Computed values

tetragonal YNbGa (space group P4/nmm) / LAK / density of states within about 0.2 eV of the Fermi level 0.486 states/eV per atom
orthorhombic CoAsS (space group Pmn2$_{1}$), under +3.6% shear between [010] and [001] / TPSS / density of states within about 0.2 eV of the Fermi level 0.071 states/eV per atom